Na5Nd4Si4O16F in I-4, Al on Si's site / r2SCAN with HSE06 band edges / 300 K emission peak width (FWHM) for capture of a CBM electron by the 0 charge state: 0.67 eV
monoclinic LaNbO₄, Cr_{Nb} / r2SCAN with HSE06 band edges (remark: Its formation energy is below zero at every Fermi level, so either the crystal takes up this defect in bulk, or a competing phase that would limit it isn't listed) / 300 K emission peak width (FWHM) for capture of a CBM electron by the +1 charge state: 0.69 eV
CuAlS2 in P-4m2, Ni on Cu's site / r2SCAN with HSE06 band edges / 300 K emission peak width (FWHM) for capture of a CBM electron by the +1 charge state: 0.27 eV
monoclinic SbPO₄ in P2₁/m, Sn_{Sb} / r2SCAN+rVV10 with HSE06 band edges / 300 K emission peak width (FWHM) for capture of a CBM electron by the 0 charge state: 0.76 eV